crystal; system; functional; remark; result
isolated neutral Hf–Au diatomic system; lowest electronic state found, relative to the separate atoms; scalar-relativistic r²SCAN; "not checked against measurements; lacks spin-orbit coupling, which matters here"; "E_int at R = 1.1 Å 183.1 eV; E_int at R = 1.2 Å 114.4 eV; E_int at R = 1.3 Å 71.97 eV; E_int at R = 1.4 Å 45.11 eV; E_int at R = 1.5 Å 27.97 eV; E_int at R = 1.6 Å 16.95 eV"
third transition state in the aqueous cleavage of the Si-O bond of SiF3-OSi(OH)3 (a cluster model of SiO2) by HO2⁻ (keeping its O-O bond); "3 further explicit waters, etchant at 1 mol/L, associative path; at this point: Si-O forms"; B3LYP-D4/C-PCM; -; "Si–O(leaving group) distance 1.664 Å; magnitude of the imaginary vibrational frequency 76 cm^-1; r(Si–O, forming) 2.912 Å; angle θ between the incipient bond and the bond to the leaving group (LG) 78 °"
the gas-phase oxidative addition CoCl2 + NH3 → CoH(NH2)Cl2; -; ωB97X-D3(BJ); "a species has a lower, rearranged form; a species is a high-lying doublet, not what would really form"; Hirshfeld charge of the cobalt atom in the product 0.29 e
[WO(C4H4O6)(OH)2(H2O)](aq); "distorted octahedral, singlet, ligand bound by 1 alcohol O and 1 carboxyl O, protonated at alcohol O and carboxyl O; ligand, in any protonation state: L-tartrate"; ωB97M-V/SMD//B3LYP-D4 with no outer waters; -; "Wiberg bond order from W to the ligand's alcohol O 0.77; WBI of the W–O bond to the ligand's carboxyl group 0.51; WBI(W–O_oxo) 1.81; smallest Wiberg bond order among the W–OH bonds 0.90; highest Wiberg bond index (WBI) between W and a hydroxide ligand 0.92; W–O(H2O) WBI 0.20"
amorphous multicomponent oxide with In, Ga and Zn cations in a mole ratio of 3:1:2; "H atom (of a hydroxyl; nearest O at 0.973 and 2.39 Å; its O has Zn at 1.99 Å (which has 4 O), In at 2.16 Å (6 O), Ga at 2.30 Å (5 O)) at interstitial H (charge +1; as a hydroxyl; nearest metals Zn at 2.5 Å, In at 2.7 Å, Ga at 2.8 Å, Ga at 3.0 Å and In at 3.1 Å)"; r2SCAN; "such values missed their lab check, which had only other elements; a learned potential made the glass; the structure isn't a minimum in HSE06"; "electric quadrupole coupling constant C_Q of the ²H nucleus 0.276 MHz; electric field gradient asymmetry parameter 0.03"
gas-phase dissociation AlH(OEt)⁻ → AlH⁻ + OEt; -; ωB97M-V//ωB97X-D3(BJ); "not checked against measurements; a structure keeps a stray imaginary mode"; dissociation energy (T = 0 K) 4.39 eV
amorphous multicomponent oxide with In, Ga and Zn cations in a mole ratio of 1:1:4; "O atom (neighbours Zn at 1.88 Å (which has 4 O), Zn at 1.92 Å (4 O), In at 2.27 Å (6 O), Zn at 2.47 Å (4 O); 2.57 Å from the defect) at an O vacancy holding one H (charge -1; as H on metal; the missing O was bonded to 4 Zn; nearest metals Zn at 1.1 Å, Zn at 1.6 Å, Zn at 2.2 Å, Zn at 3.2 Å and Zn at 3.3 Å)"; HSE06 ΔSCF on r²SCAN geometries; "not checked against measurements; a learned potential made the glass; metals trap two of the electrons, and in HSE06 such forms are almost never as stable as charge +1; includes a lasting rearrangement of the glass; without the cell's charged background, about 0.2 eV higher per unit of positive charge"; O 1s core-level binding energy shift relative to the O average in the defect-free film -0.88 eV
H interstitial near where pseudomorphic Al0.25Ga0.75N meets the (0001) face of GaN; 2.7 Å into the GaN from interface 1, the Ga face, (0001), of GaN against Al0.25Ga0.75N, bonded to 1 N at charge +1, bonded to 3 Ga at charge -1; HSE06; "one site in one model; a metastable level; this method missed its lab check"; "ε_vert(0→-1) − E_VBM(GaN) 3.08 eV; reorganization energy in the final charge state, q = 0 → -1 1.06 eV; ε_vert(-1→0) − E_VBM(GaN) 1.13 eV; reorganization energy in the final charge state, q = -1 → 0 0.89 eV; configuration-coordinate difference ΔQ between the 0 and -1 charge states 2.2 amu^½ Å"